Simulation summary

Formula, Space group, Functional, Remark, Hole mass (harmonic mean over directions) [m_e]
Ba2SnSe2S2, P21/m, vdW-DF-cx, doubtful, 0.488